First-principles data

Li$_{2}$CoP$_{4}$O$_{12}$ (space group Pnma), ion: Li, by: vacancy, directions: 1 by HSE06 (on a learned potential's structures, which DFT didn't relax again where its forces were small, with any size correction from that potential's own relaxations, and in HSE06's lattice) → HSE06 hybrid-functional diffusion barrier of lithium vacancies along the easiest route 0.36 eV